DFT results

We ran PET-OMat-S (machine-learned potential) on a (001)-oriented surface of tetragonal lithium germanide (LiGe) (I4₁/amd) (17.1 Å thick film) and found that its surface formation energy is 0.40 J m-2.

When monoclinic zirconium titanium nitride (ZrTi₂N₃) (P2/m) is calculated with MACE-MPA-0 (machine-learned potential), the enthalpy of formation is -1.70 eV/atom.

When monoclinic Y₂AgAuTi₄O₁₂ (Pm) is calculated with PBEsol, the isotropic shear modulus μ (Hill approximation) is 26.65 GPa, the Hill-averaged Young's modulus is 71.87 GPa, the highest phonon frequency at q = 0 for the cell used in the calculation is 758.6 cm^-1, the formation energy referenced to the Pmn21 phases of YAuTi₂O₆ and YAgTi₂O₆ is 8.118 meV atom⁻¹, the Poisson's ratio from the Hill-averaged bulk and shear moduli is 0.348 and the longitudinal sound speed in the polycrystalline material is 4.284 km s⁻¹.

We ran LDA on the (11-20) surface of PbSnSb2 (R3m) (8.3 Å film) and found that its surface formation energy is 0.42 J m-2.

We ran SevenNet-0 (machine-learned potential) on tetragonal HfSnSi₂O₈ (I-4m2) and found that its enthalpy of formation is -2.66 eV/atom.

When monoclinic Al₂AsSb (Cm) is calculated with r2SCAN, the calculated VBM–CBM gap is 0.92 eV.

When monoclinic magnesium cadmium selenide (MgCdSe₂) (Cm) is calculated with PET-OMAD-S (machine-learned potential), the V/N is 27.2 Å³/atom.

When cubic intermetallic AgCuNiSn(110) (F-43m) (6.5 Å thick film) is calculated with PBEsol, the mean distance to the closest neighbouring atom is 2.608 Å, the distance between the top and bottom atomic planes of the slab is 4.673 Å and the minimum distance between any two atoms is 2.539 Å.

When a (10-10)-oriented surface of trigonal manganese zinc telluride (MnZnTe₂) (P-3m1) (10.7 Å thick film) is calculated with PBE, the density of electronic states g(E) within roughly 0.2 eV on either side of the Fermi level is 0.373 states/eV per atom, the spin polarisation near the Fermi level is 5.05 % and the largest single-site spin moment (m_max) is 4.255 Bohr magnetons.

We ran PBE+D4 on B substituting for C in Si3C (R3m) (25% B) (remark: doubtful) and found that its density of electronic states g(E) within roughly 0.4 eV on either side of the Fermi level is 0.151 states/eV per atom.

When a neutral Pt vacancy (site 3 of 3) in TaPt3SSe7 (P3m1) (36-atom cell, from the pure elements) is calculated with PET-OMAD-S (machine-learned potential) (remark: doubtful: it includes the strain energy of another functional's geometry), the formation energy E_f is 3.26 eV.

We ran LDA on trigonal cobalt nickel silicide (Co₂NiSi₆) (P-3m1) and found that its enthalpy of formation is -0.59 eV/atom.